DFT results

Ba2CuScO4 in P4/mmm
functional: HSE
theoretical band gap E_g: 3.46 eV

Ca3SnSe4 in P4/mmm
functional: HSE
theoretical band gap E_g: 0.65 eV

Rb₂SiAs₂ in Ibam, orthorhombic
functional: HSE
theoretical band gap E_g: 1.70 eV

Sr₈Bi₁₁PO₃₈ in P2, monoclinic
functional: r²SCANh
theoretical band gap E_g: 1.43 eV

KAlSiO4 in P31c
functional: HSE
theoretical band gap E_g: 6.40 eV

Hg₇Cd₈PtTe₈S₈ in P1, triclinic
functional: HSE
theoretical band gap E_g: 0.29 eV

Ba₃(AsO₄)₂ in R3̄m, rhombohedral
functional: HSE
theoretical band gap E_g: 6.33 eV

Y₄Ti₃SnO₁₄ in R3̄m, rhombohedral
functional: HSE
theoretical band gap E_g: 4.77 eV

TaWB₂ in Amm2, orthorhombic
functional: r²SCAN
theoretical band gap E_g: 0.00 eV

Na₂MgGeO₄ in Pc, monoclinic
functional: DD-r²SCANH with spin-orbit coupling
theoretical band gap E_g: 7.48 eV

Ca₁₂HfTi₁₁(BO₃)₂₄ in P1̄, triclinic
functional: HSE
theoretical band gap E_g: 4.91 eV

ErCoSi in Pnma, orthorhombic
functional: r²SCAN
remark: 4f levels left out
theoretical band gap E_g: 0.00 eV

Ba₁₆Hf₃Ti₁₂SiO₄₈ in R3m, rhombohedral, without spin polarization
functional: HSE
theoretical band gap E_g: 4.11 eV

Bi₂TiO₅ in Cmc2₁, orthorhombic
functional: DD-r²SCANH with spin-orbit coupling
theoretical band gap E_g: 4.04 eV

Ge₄Se₉ in Pca2₁, orthorhombic
functional: r²SCAN+D4
theoretical band gap E_g: 1.73 eV

Ni₄₈B₁₅S in Cm, monoclinic, without spin polarization
functional: r²SCAN
theoretical band gap E_g: 0.00 eV

monoclinic HfO₂ in P2₁/c, monoclinic
functional: evGW0
theoretical band gap E_g: 6.43 eV
experiment: band gap 5.7 eV (monoclinic)

Sc₃GaO₆ in R3̄, rhombohedral
functional: HSE
theoretical band gap E_g: 6.27 eV

Au₇Zn in Fm3̄m, cubic
functional: r²SCAN+rVV10
theoretical band gap E_g: 0.00 eV

ilmenite-type CoTiO₃
functional: HSE
theoretical band gap E_g: 3.75 eV
experiment: band gap 2.25 eV

Mg₂NbN₃ in C2/c, monoclinic
functional: HSE
theoretical band gap E_g: 2.31 eV

Hg₃BeS₄ in I4̄2m, tetragonal
functional: HSE
theoretical band gap E_g: 1.41 eV

Ba15HfZr4Ti12O48 in P1
functional: HSE
theoretical band gap E_g: 1.03 eV

Al₁₅Si₈SbSe₈ in C2, monoclinic
functional: r²SCANh
theoretical band gap E_g: 1.43 eV

La₉Co₂Pb₃ in P3̄m1, trigonal
functional: r²SCAN
theoretical band gap E_g: 0.00 eV

K₂SnCl₆ in P2₁/c, monoclinic
functional: HSE
theoretical band gap E_g: 4.24 eV

BiAlSe₃ in P2₁/c, monoclinic
functional: HSE06+D3
theoretical band gap E_g: 2.05 eV

CdAl4As4S in Pmn21, start: r²SCAN
functional: GW (G0W0 from r²SCAN)
theoretical band gap E_g: 2.65 eV

Sc₃ZnN in R3̄c, rhombohedral
functional: HSE
theoretical band gap E_g: 0.00 eV

Ba₃IrIn in Pnma, orthorhombic
functional: r²SCAN
theoretical band gap E_g: 0.00 eV

Cu2HgSnTe3S in Cm
functional: HSE
theoretical band gap E_g: 0.35 eV

CaTiGeO₅ in C2/c, monoclinic
functional: HSE
theoretical band gap E_g: 4.48 eV